Task: estimate the MS2 result for tetragonal Ba2SnTiO6 (P4/mmm) (P = 2 GPa).
Answer: calculated energy gap 2.2 eV

Q: What does LDA give for tetragonal CSi5N8 (I-4) (-1.5% strain along the [001] axis, no transverse cell relaxation) (remark: doubtful)?
A: The hole conductivity effective mass (directional harmonic mean) is 1.465 m₀.

Task: estimate the MACE-MPA-0 (machine-learned potential) result for cubic NbW7 (Im-3m).
Answer: average volume per atom 16 A^3/atom

Q: What does PW91 give for La2Pt3Pd3 (P-4m2) (+1% biaxial strain in the (100) plane) (remark: doubtful)?
A: The N(E) within ~0.2 eV of EF is 0.456 states/eV per atom.